With DD-PBE0 on r2SCAN+rVV10 cells, we obtain for amorphous SiO2 of low density (remark: the glass is a bond-switching model) a calculated tail-to-tail band gap of 10.99 eV.